First-principles data

crystal & symmetry & case & method & result \\
\hline
Ca$_2$LaAg$_2$Ge$_2$ & R-3m & (11-20) face, 4.6 Å film & r2SCAN meta-GGA & density of states within about 0.2 eV of the Fermi level 0.599 states/eV per atom \\
SrPd$_4$In$_6$ & I-42m & point defect $\mathrm{Ag_{Pd}}$, 1 in 12 & r²SCAN+SOC & density of states within about 0.4 eV of the Fermi level 0.408 states/eV per atom \\